At the LDA level, Bi replacing Al in B2 RuAl in Pm3̄m, cubic (on 1 of 16 sublattice sites) shows a mean density of states in a window of roughly ±0.4 eV centred on E_F of 0.728 states/eV per atom.
According to r2SCAN+SOC, Si replacing As (4-fold site) in LaCoNiAs₂ in Cmme, orthorhombic (on 1 of 12 sublattice sites) has a mean density of states in a window of roughly ±0.4 eV centred on E_F of 0.601 states/eV per atom.
According to rSCAN, SrAlO₃ in Pm3̄m, cubic has a mean density of states in a window of roughly ±0.4 eV centred on E_F of 0.708 states/eV per atom.
At the PBEsol level, Au₅AgSb in P4/mmm, tetragonal shows a mean density of states in a window of roughly ±0.4 eV centred on E_F of 0.361 states/eV per atom.
According to PBEsol, Co₃CuAl₃ in Cm, monoclinic (remark: doubtful) has a mean density of states in a window of roughly ±0.4 eV centred on E_F of 0.729 states/eV per atom, a spin polarization P close to the Fermi level of -27.60 % and a maximum atom-resolved spin moment of 1.696 μ_B.
According to SG4, Hf₂CoGe₂ in Cmmm, orthorhombic has a mean density of states in a window of roughly ±0.4 eV centred on E_F of 0.477 states/eV per atom.
At the r2SCAN level, a neutral Sr-on-Ca antisite (3-fold site) in Sr2Ca3Zn2 in P-1 (35-atom cell) shows a mean density of states in a window of roughly ±0.4 eV centred on E_F of 1.077 states/eV per atom.
According to PBEsol, Fe8Al5ZnGe2 in I4mm (middle pair) has a mean density of states in a window of roughly ±0.4 eV centred on E_F of 1.041 states/eV per atom, a spin polarization P close to the Fermi level of -47.29 %, a total magnetic moment per cell of 9.106 μ_B, a maximum atom-resolved spin moment of 1.101 μ_B and an energy change ΔE on forming the pair from isolated defects of -0.039 eV.